Simulation summary

derived from HSE06, and from the study of self-trapping (r2SCAN, with the carrier's self-interaction removed), with any spin-orbit correction predicts that V₃Bi₂Rb₃O₁₂ (C2/c, monoclinic) has a theoretical energy gap, corrected for any spin-orbit coupling, minus the depth of the self-trapped electron state below the CBM of 2.07 eV. r²SCAN predicts that Pd₇Fe₂ (P3̄1m, trigonal) has a magnetic moment of 1.0 μ_B/atom. r2SCAN+rVV10 predicts that the (10-2) surface of CuBeGaSe3 (P21) has a γ_surf of 0.5 J/m^2. HSE predicts that Na4CuCl5 (C2/m) has a theoretical smallest direct gap of 4.81 eV. r2SCAN+rVV10 gives Ga₂Te₃ (C222₁, orthorhombic) a shear modulus of 21 GPa and a modulus of elasticity of 53 GPa. r²SCAN gives SrZrN2 (R-3m) a ρ_calc of 5.89 g/cm3, an energy above the convex hull of competing phases of -85 meV per atom and an E_coh per atom of 5.83 eV per atom. r2SCAN+rVV10 predicts that LaYO₄ (P2₁/m, monoclinic) has an E_form of -3.2 eV per atom. r²SCAN predicts that AlSmCaGeO₆ (Pc, monoclinic) has a bulk modulus B0 of 202 GPa.